Task: estimate the r2SCAN meta-GGA result for the (001) surface of Sr2IrN2 [No. 139] (slab thickness = 6.2 Å).
Answer: surface energy 0.79 J/m2